Calculated properties

| formula | symmetry | case | functional | remark | magnetic moment [μB/atom] |
|---|---|---|---|---|---|
| CoC2N2S2 | C2/m | at 1 GPa | LDA | - | 0.12 |
| Nd<sub>3</sub>SnN | Pm-3m, no. 221 | - | AM05+U+SOC | - | 1.85 |
| MnSnS<sub>4</sub> | P2/m, no. 10 | [010]–[001] shear strain: +3% | HSE06 | - | 0.50 |
| MoAgNi<sub>2</sub> | I-4m2, no. 119 | in the MoRuNi<sub>2</sub> lattice | BEEF-vdW | - | 0.00 |
| CaReF<sub>6</sub> | R-3, no. 148 | - | r2SCAN+rVV10 | - | 0.38 |
| Mn<sub>4</sub>Al<sub>3</sub>Si | P4/mmm, no. 123 | +1.5% isotropic strain within the (001) plane | SCAN+rVV10 | - | 1.06 |
| Fe<sub>2</sub>Sb<sub>2</sub>O<sub>7</sub> | C2/m, no. 12 | - | r2SCAN | not the ground state | 0.74 |
| Co<sub>5</sub>Si | P2/m, no. 10 | - | v2-sregTM | - | 1.22 |